Simulation summary

Pnma Fe3C(110) on a R-3m RbLaS2(10-14) substrate by r2SCAN+rVV10 (remark: this method failed a lab check: work of separation) → work of separation 1.36 J m-2
Ga0.5In0.5Sb–In0.0625Al0.5Ga0.4375Sb heterointerface, pseudomorphic on In0.25Al0.75Sb(001) by HSE06 + spin-orbit coupling → conduction-band offset (In0.0625Al0.5Ga0.4375Sb minus Ga0.5In0.5Sb) 0.491 eV, valence-band offset (Ga0.5In0.5Sb minus In0.0625Al0.5Ga0.4375Sb) 0.219 eV, calculated bandgap of Ga0.5In0.5Sb 0.271 eV, calculated bandgap of In0.0625Al0.5Ga0.4375Sb 0.981 eV
Fm-3m NbC(100) on top of P-4m2 AlGaAs2(112) [zincblende (110)] by r2SCAN+rVV10 with HSE06 band edges (remark: this method failed a lab check: a barrier's change between two metals on one substrate) → electron Schottky barrier 1.12 eV, hole Schottky barrier 0.629 eV
monoclinic Zn3TeSe2 (Cc) by HSE06 with spin-orbit coupling where it matters, at 300 K → m*_DOS,e (HSE06) 0.13 m₀
Pa-3 SrN2O6(100) on a Fm-3m NaCl(100) substrate by r2SCAN+rVV10 with HSE06 band edges → valence-band offset (SrN2O6 minus NaCl) -2.05 eV, conduction-band offset (SrN2O6 minus NaCl) -2.96 eV
Fm-3m Ag(111) on a P-3m1 Ge2Sb2Te5(0001) substrate by r2SCAN+rVV10 (remark: this method failed a lab check: work of separation) → work of separation 0.805 J m-2
Fm-3m Ag(111) on a P-62m NaO(10-10) substrate by r2SCAN+rVV10 (remark: this method failed a lab check: work of separation) → work of separation 0.835 J m-2
Pm-3m PdCu3(110) on P63mc GaN(11-20) by r2SCAN+rVV10 with HSE06 band edges (remark: this method failed a lab check: a barrier's change between two metals on one substrate) → electron Schottky barrier 1.22 eV, hole Schottky barrier 1.98 eV
P-43m Cu3TaTe4(110) on an I-42d CuInSe2(110) substrate by r2SCAN+rVV10 with HSE06 band edges → valence-band offset (Cu3TaTe4 minus CuInSe2) 0.493 eV, conduction-band offset (Cu3TaTe4 minus CuInSe2) 1.38 eV
ZrS2/SnSe2 vdW heterojunction by r2SCAN+rVV10 with HSE06 band edges (remark: this method failed a lab check: barrier for holes) → valence-band offset (SnSe2 minus ZrS2) 0.456 eV
monoclinic Cu2CdIn2Se5 (Cm), (100) facet by r²SCAN → γ_surf 0.46 J m-2
Cmc2_1 Zn2PN3(100) on a Pna2_1 ZnSiN2(010) substrate by r2SCAN+rVV10 with HSE06 band edges → valence-band offset (Zn2PN3 minus ZnSiN2) -0.157 eV, conduction-band offset (Zn2PN3 minus ZnSiN2) -0.824 eV